Calculated properties

| compound | symmetry | case | functional | remark | result |
|---|---|---|---|---|---|
| Si(100)-(2×1), with one F on each dimer atom | - | one impact of a neutral 25 eV Kr atom, incident along the normal, aimed at a point 0.1 Å from the highest Si atom, on a line that passes 0.59 Å from F 1.5 Å above the top and 0.10 Å from Si at the top, slab at 0 K | r2SCAN molecular dynamics | not checked against measurements; one trajectory, not a mean | count of broken slab bonds among the remaining atoms after relaxation 3; number of bonds created between the surviving slab atoms after relaxation 3 |
| m-HfO$_{2}$(001) on a-SiO$_{2}$ | - | O vacancy (charge 0; 6.2 Å into the amorphous SiO2 from the interface; nearest its centre are Si at 1.4 Å, Si at 1.4 Å and O at 2.3 Å) in a stack | PBEsol on HSE06 geometries | atoms' shifts narrowly missed their lab check; one small model of the interface | defect-induced ΔE$_{B}$(O 1s) (initial state, averaged over 2 atoms 3.9 Å from the defect center) 0.03 eV |
| a 5-atom Mn cluster on bare C54-TiSi2(001) | - | lowest flat-lying form | r2SCAN+rVV10 | the thin slab distorts; the surface is metastable, as it has a lower form | d$_{min}$(Mn-Mn) in the cluster 2.74 Å; minimum distance to surface Si atoms 2.41 Å; q$_{B}$(cluster) 0.58 e; net spin magnetisation of the cluster by Hirshfeld partitioning 19.9 Bohr magnetons; cluster–support adhesion energy, E$_{adh}$ (gas-phase cluster fixed in the adsorbed geometry as reference, positive for binding) 11.17 eV |
| bixbyite In2O3 | Ia-3 | Al on In's site next to Al on In's site, charge +1, spin 1/2, on the In site with 6 O at a mean 2.18 Å and the In site with 6 O at a mean 2.19 Å, about C1 symmetry, nucleus: In with 6 O at 2.11 to 2.32 Å, 2.32 Å from the atom with the most spin | DD-PBE0 on HSE06 geometries | - | C$_{Q}$(¹¹⁵In) -157 MHz; integrated spin magnetization in the atom's Voronoi volume -0.009 electrons |
| amorphous Ga-Zn oxide (Ga:Zn = 1:5) | - | Zn atom (with a share of the trapped electrons; neighbours O at 1.99, 2.15 and 2.15 Å; nearest metal Zn at 2.42 Å; 1.63 Å from the defect) at an O vacancy (charge 0; the missing O was bonded to 1 Ga and 2 Zn; nearest metals Zn at 1.6 Å, Zn at 1.6 Å, Ga at 2.4 Å, Zn at 2.7 Å and Zn at 2.8 Å) | HSE06 ΔSCF on r2SCAN geometries | not checked against measurements; a learned potential made the glass | XPS chemical shift ΔE$_{b}$ of the Zn 2p level relative to its mean in the defect-free film -0.27 eV |
| Mo (molybdenum) | Im$\bar{3}$m | Cu-Cl complex formed by replacing two Mo atoms with one Cu and one Cl, supercell of 108 sites, pair 2.98 Å apart on sites 2.73 Å apart, no host atom adjacent to both | RPBE on rescaled r2SCAN geometries | the same calculation in r2SCAN missed its lab check on indium's pairs in Cu and Ag | binding energy E$_{b}$ (positive values indicate an attractive interaction) 0.128 eV |
| Al(CH3CH(CH2)CH3)2(N(CH3)2) adsorbed on Al-terminated D023-ZrAl3(110) | - | - | detailed balance with unit sticking on rev-vdW-DF2 | this method missed its lab check on binding energies; some starts fell apart, so it may be short-lived | log10 of the thermal desorption rate constant k$_{des}$ in s⁻¹ at 200 °C -1.6; log10 of the thermal desorption rate constant k$_{des}$ in s⁻¹ at 300 °C 2.1; log10 of the thermal desorption rate constant k$_{des}$ in s⁻¹ at 400 °C 4.6 |
| 3.0 HCl/nm² adsorbed on hydroxylated monoclinic ZrO$_{2}$($\bar{1}$11) with an initial bridging-OH coverage of 4.5 nm⁻² | - | lateral cell area of 1.33 nm² | r2SCAN+rVV10 | a rebuilt layer, which a real surface needn't reach; from a provisional projection | ICOHP(H-O), mean for added H bonded to 1 O -8.96 eV; mean H-O bond order (ICOBI) for added H bonded to 1 O 0.74 |